{"compound": "amorphous SiO2 surface with an OH density of 4.1 nm⁻²", "system": "reaction O-H* + HfCp2Cl2 → O-Hf(C5H5)2Cl* + HCl (HfCp2Cl2 = dichlorobis(cyclopentadienyl)hafnium) at a full inhibitor layer of bis(dimethylamino)dimethylsilane (bound by SiMe2(NMe2)2 + H* → SiC4H12N* + C2H7N; 2.1 per nm²), surface cell area 1.45 nm²", "method": "r2SCAN+rVV10", "remark": "not checked against measurements; an unconfirmed saddle; one patch of a glass that a learned potential made; the slab has a lower form", "TS energy relative to separated reactants [eV]": 0.83, "activation barrier relative to the adsorbed state [eV]": 1.69, "increase in TS energy caused by the inhibitor, relative to the uninhibited surface, each at its best site [eV]": 1.27}
{"compound": "amorphous InGaZnO4", "system": "O atom (neighbours Zn at 1.89 Å (which has 5 O), Zn at 1.95 Å (3 O), In at 2.05 Å (6 O); 2.84 Å from the defect) at an O vacancy holding two H (charge 0; as two H on metals; the missing O was bonded to 3 In and 1 Zn; nearest metals In at 2.1 Å, In at 2.3 Å, Zn at 2.3 Å, In at 2.4 Å and Zn at 2.9 Å)", "method": "HSE06 on r2SCAN geometries", "remark": "such values missed their lab check; a learned potential made the glass; includes a lasting rearrangement of the glass", "nuclear quadrupole coupling constant C_Q of ¹⁷O [MHz]": 4.58, "EFG tensor asymmetry": 0.65}
{"compound": "diamond cubic Si", "system": "substitutional gallium next to interstitial carbon, total spin moment of 1 μB in the 0 charge state and 0 μB in the -1 charge state, with a metastable structure in the 0 charge state", "method": "DD-r2SCAN", "remark": "such barriers missed their lab check, and real ones can be far lower", "classical electron-capture energy barrier from the crossing of the configuration-coordinate curves, initial charge 0 [eV]": 0.37, "nonradiative electron capture barrier in the Marcus approximation, charge state 0 before capture [eV]": 0.34, "Marcus activation energy for hole capture by the defect in charge state -1 [eV]": 0.79}
{"compound": "the reaction RuCp2(g) + chd(g) → Ru(s) + C6H6(g) + 2 CpH(g)", "system": "chd: 1,3-cyclohexadiene", "method": "r2SCAN+rVV10//rev-vdW-DF2", "remark": "this method missed its lab check, putting depositions too far uphill", "reaction energy (electronic) [eV]": 0.03, "ΔG at 200 °C with each gas at 1 bar [eV]": -0.88, "ΔG at 300 °C with each gas at 1 bar [eV]": -1.06, "ΔG at 400 °C with each gas at 1 bar [eV]": -1.23}